Simulation summary

When polar Pca2₁ Hf0.5Zr0.5O2 containing Ca on 3.12% of cation sites together with compensating O-site vacancies on 1.56% of O sites (in-plane cell vectors of the polar phase's (001) plane scaled by +2% biaxial strain, own orientation of lowest energy, one special quasi-random Zr16Hf15CaO63 cell) is calculated with LDA (remark: not checked against measurements), the energy relative to the polar orthorhombic Pca2_1 film is -14.0 meV per formula unit.